{"compound": "cubic Al4MgCa", "space_group": "F-43m", "system": "neutral antisite aluminum on the magnesium sublattice, 48-atom cell", "method": "r2SCAN", "remark": "doubtful", "DOS near EF (about ±0.4 eV) [states/eV per atom]": 0.506}
{"compound": "ζ-niobium pentoxide", "system": "platinum replacing niobium, 1 in 8", "method": "r²SCAN+rVV10", "total magnetic moment per cell [μ_B]": 1, "maximum site-projected spin moment [μ_B]": 0.619}
{"compound": "monoclinic Cu7Ni", "space_group": "P2/m", "system": "neutral copper-site vacancy (site 3 of 5), 32-atom cell", "method": "HSE06", "DOS near EF (about ±0.4 eV) [states/eV per atom]": 0.276}
{"compound": "Pt3TeS4Se", "system": "isolated sheet", "method": "rev-vdW-DF2", "remark": "doubtful", "electron affinity χ [eV]": 3.95}
{"compound": "hexagonal In9Ir2Ba", "space_group": "P6/mmm", "system": "tin replacing indium (10-fold site), 1 in 18", "method": "r2SCAN", "DOS near EF (about ±0.4 eV) [states/eV per atom]": 0.258}
{"compound": "monoclinic Cu2BaGe", "space_group": "C2/m", "method": "SevenNet-l3i5 (machine-learned potential)", "stiffness matrix element C44 [GPa]": 9.30, "ν (Hill average)": 0.337, "polycrystalline longitudinal elastic wave velocity vl [km s⁻¹]": 3.591, "polycrystalline transverse sound velocity [km s⁻¹]": 1.779, "Debye temperature from elastic constants [K]": 210.8}
{"compound": "monoclinic LuNa3As2", "space_group": "C2/m", "method": "PET-OMAD-S (machine-learned potential)", "polycrystalline shear modulus in the Voigt-Reuss-Hill approximation [GPa]": 25.47, "E_Hill [GPa]": 63.07, "ν (Hill average)": 0.238, "polycrystalline longitudinal elastic wave velocity vl [km s⁻¹]": 3.833, "polycrystalline transverse sound velocity [km s⁻¹]": 2.248, "Debye temperature from elastic constants [K]": 266.3}
{"compound": "Zr2TiAl", "space_group": "Fm-3m", "method": "TM", "DOS near EF (about ±0.2 eV) [states/eV per atom]": 1.086, "mean Fermi velocity ⟨vF⟩ [10⁵ m/s]": 2.276, "near-EF spin polarization [%]": -11.75, "maximum site-projected spin moment [μ_B]": 1.271}